Calculated properties

Ge3 Si11 (space group R3m, rhombohedral), neutral Si vacancy defect (site 5 of 11), Si-rich limit, 42-atom supercell / rev-vdW-DF2 (remark: doubtful: it includes the strain energy of another functional's geometry) / E_f: 2.87 eV
Sr (space group Im-3m), (311) surface, 6.5 Å film / DFT (PBEsol) / work function φ: 2.61 eV [measured: Sr (Fm-3m): work function 2.74 eV (mean of literature values, surface cleanliness less certain)]
ordered Sn0.5Si0.5O2 (space group P2_1, monoclinic), Cl substitutional on O (site 3 of 8), 1 of 16 replaced / DFT (PBE) (remark: doubtful: it includes the strain energy of another functional's geometry) / substitution energy E_sub: 3.62 eV
lutetium nickel borocarbide (space group I4/mmm, tetragonal), (100) facet, 6.9 Å thick film / DFT (PBEsol) / surface energy: 2.57 J/m^2
ordered InP0.5Sb0.5 (space group P3m1, trigonal), (11-20) facet, 8.7 Å thick film / DFT (PBEsol) / surface energy: 0.38 J/m^2
Mo2 Nb1 S8 W1 (space group Pmm2, orthorhombic), neutral S vacancy defect (next to 2 Mo and 1 Nb), periodic cell with 24 atoms / PBE+D3(BJ) / D(E) averaged from about 0.4 eV below to about 0.4 eV above EF: 0.243 states/eV per atom
beta-trigermanium tetranitride, neutral Ge vacancy defect, periodic cell with 28 atoms / DFT (PBEsol) / net magnetic moment of the simulation cell (spin only): 4.001 μB
P4 Tl1 Y3 Zn1 (space group P-43m, cubic), Hg substitutional on Tl, 1 of 4 replaced / DFT (PBE) / cell parameter a: 6.466 Å / ⟨d⟩ from the doped site to its 4 NNs: 2.997 Å / lattice volume change on a per-atom basis: -0.987 %